Formula & Symmetry & Functional & Remark & Alloy formation enthalpy from the P4/mmm parent compounds Mg2HfPb and Mg2ZrPb [meV/atom] \\
\hline
Mg-Hf-Zr-Pb compound Mg4HfZrPb2 & P4/mmm, No. 123 & LAK & doubtful: it includes the strain energy of another functional's geometry & -0.394 \\